crystal, space group, method, remark, E_f [eV atom⁻¹]
AgCuSiSSe₂, P2₁, PBEsol, -, -0.30
Ca3Ag2F8, P2/m, r2SCAN+D3(BJ)-ATM, -, -3.19
Pt₄V, I4/m, PET-OMAD-S (machine-learned potential), -, -0.40
SrAg2AuGa4, I4/mmm, r2SCAN, doubtful: it includes the strain energy of another functional's geometry, -0.28